First-principles data

Pu3Pb (space group P4mm, tetragonal)
functional: HSE12s
density of states within about 0.4 eV of the Fermi level: 0.666 states/eV per atom
largest spin moment on one atom: 5.472 μB

YMn3Ga9 (space group C2/m)
functional: DFT-PBEsol
density of states within about 0.4 eV of the Fermi level: 0.633 states/eV per atom
spin polarisation near the Fermi level: -12.84 %
largest spin moment on one atom: 1.762 μB

CrAu5 (space group C2/m, monoclinic)
functional: mTASK
density of states within about 0.4 eV of the Fermi level: 0.286 states/eV per atom
largest spin moment on one atom: 4.156 μB

VW4Ge3 (space group I4/mcm, tetragonal), biaxially strained by +1.5% in the (001) plane
functional: DFT-r2SCAN
remark: doubtful: the average over energy may be far from the value at the Fermi level itself, and can even change the other way
density of states within about 0.4 eV of the Fermi level: 0.497 states/eV per atom

Co3PtSe4S4 (space group C2/m, monoclinic)
functional: rVV10
density of states within about 0.4 eV of the Fermi level: 0.718 states/eV per atom

InGaAlTe4 (space group P-421m), P-4 order with 33% unlike pairs
functional: HSEsol
density of states within about 0.4 eV of the Fermi level: 0.229 states/eV per atom

Ge3Sn8C (space group P3m1, trigonal), +3% equibiaxial strain in (0001), other strain components zero
functional: AM05
density of states within about 0.4 eV of the Fermi level: 0.176 states/eV per atom

Cr2ZrS4 (space group C2/m), no spin
functional: vdW-DF2
density of states within about 0.4 eV of the Fermi level: 0.871 states/eV per atom

ZrCo2Ge3 (space group I4/mmm, tetragonal), biaxially strained by -1% in the (001) plane
functional: DFT-PBEsol
density of states within about 0.4 eV of the Fermi level: 0.643 states/eV per atom
energy relative to the unstrained cell: 2.448 meV/atom
mean in-plane stress, positive in tension: -2.428 GPa

HfTi2Cu4Si4 (space group Imm2, orthorhombic), biaxially strained by -1% in the (010) plane
functional: DFT-r2SCAN
density of states within about 0.4 eV of the Fermi level: 0.488 states/eV per atom
energy relative to the unstrained cell: 2.777 meV/atom
mean in-plane stress, positive in tension: -2.917 GPa

CrPt5P (space group P4/mmm, tetragonal), FM state
functional: DFT (LDA)
density of states within about 0.4 eV of the Fermi level: 0.752 states/eV per atom
spin polarisation near the Fermi level: 70.48 %
largest spin moment on one atom: 2.885 μB

Zr4Ta2SiC4 (space group C2/m, monoclinic)
functional: vdW-DF-cx
density of states within about 0.4 eV of the Fermi level: 0.336 states/eV per atom

Y2ScRu9 (space group R-3m)
functional: v2-sregTM
density of states within about 0.4 eV of the Fermi level: 1.273 states/eV per atom
spin polarisation near the Fermi level: 0.26 %
largest spin moment on one atom: 0.527 μB

Ga5AlN3As3 (space group Cm, monoclinic)
functional: DFT-r2SCAN
density of states within about 0.4 eV of the Fermi level: 0.041 states/eV per atom

Ni6PtGe4 (space group P3m1), +4.5% shear strain between [11-20] and [0001]
functional: DFT-PBEsol
density of states within about 0.4 eV of the Fermi level: 0.579 states/eV per atom
energy relative to the unstrained cell: 2.202 meV/atom
shear stress: 1.343 GPa

In5AsAlP7 (space group R3m, rhombohedral), biaxially strained by -3% in the (0001) plane
functional: DFT-r2SCAN
density of states within about 0.4 eV of the Fermi level: 0.175 states/eV per atom
energy relative to the unstrained cell: 22.73 meV/atom
mean in-plane stress, positive in tension: -5.106 GPa

ZrMn2Zn3 (space group P4/mmm, tetragonal)
functional: N12
density of states within about 0.4 eV of the Fermi level: 0.789 states/eV per atom
largest spin moment on one atom: 3.027 μB

LuAu3As2 (space group C2/m, monoclinic)
functional: DFT-r2SCAN
remark: doubtful: it relaxed to a cell whose proportions differ from the given one's by over 8%
density of states within about 0.4 eV of the Fermi level: 0.244 states/eV per atom

BaSrCa2Zn4Ge4 (space group C2/m, monoclinic)
functional: WC
density of states within about 0.4 eV of the Fermi level: 0.266 states/eV per atom

Sn4SbAs2 (space group P1, triclinic)
functional: BEEF-vdW
density of states within about 0.4 eV of the Fermi level: 0.366 states/eV per atom

Ru2NiCuAl2 (space group P4mm, tetragonal), under 20 GPa pressure
functional: WC
density of states within about 0.4 eV of the Fermi level: 0.789 states/eV per atom

TiVSn2S8 (space group P-3m1), -3.6% biaxial strain in the (0001) plane
functional: PBEsol+SOC
density of states within about 0.4 eV of the Fermi level: 0.283 states/eV per atom
largest spin moment on one atom: 1.091 μB
largest orbital moment on one atom, in size: 0.011 μB

Mn3NP (space group Cmcm, orthorhombic), spin-restricted
functional: DFT (LDA)
density of states within about 0.4 eV of the Fermi level: 1.402 states/eV per atom

Au2CdGeTe4 (space group Amm2)
functional: DFT (LDA)
density of states within about 0.4 eV of the Fermi level: 0.457 states/eV per atom